DFT results

DFT (r2SCAN) run on GeSi₂ (P3̄m1), -0.5% (0001) biaxial strain finished: energy relative to the unstrained structure = 0.763 meV atom⁻¹, ⟨σ∥⟩ (tension positive) = -1.113 GPa